Calculated properties

- in-plane Ge diffusion at the Cu(111)/TiN(111) coincidence interface (N-terminated TiN), 4:3 lattice match, 30° rotation, strains of -2.4% and -2.4% in TiN: RPBE (remark: the same calculation in r2SCAN missed its lab check; an idealized interface) energy of the substitutional Ge above the most stable state of Ge there 0.04 eV, energy of the pair of substitutional Ge and a vacancy on Cu sites above the most stable state of Ge there 0.00 eV
- germanium diffusion in the Ir lattice: RPBE (remark: the same calculation in r2SCAN missed its lab check) energy of the substitutional Ge above the most stable state of Ge there 0.00 eV, energy of the pair of substitutional Ge and a vacancy on Ir sites above the most stable state of Ge there 1.24 eV